First-principles data

Calculations on monoclinic Cu6Sn5 (+3% biaxial (001) strain at constant perpendicular cell length) with WC yield a density of states within about 0.4 eV of the Fermi level of 0.348 states/eV per atom.

With DFT-PBEsol, we obtain for HgFeAl4O8 (F-43m) (remark: doubtful) a density of states within about 0.4 eV of the Fermi level of 0.207 states/eV per atom and a spin polarisation near the Fermi level of -97.01 %.

Calculations on Mg3Ag13 (P4mm) (-3% biaxial (001) strain at constant perpendicular cell length) with DFT-PBEsol yield a density of states within about 0.4 eV of the Fermi level of 0.247 states/eV per atom and a mean in-plane stress, positive in tension of -7.781 GPa.

With DFT-PBE, we obtain for RuPtNi2Al8 (C2) a density of states within about 0.4 eV of the Fermi level of 0.453 states/eV per atom.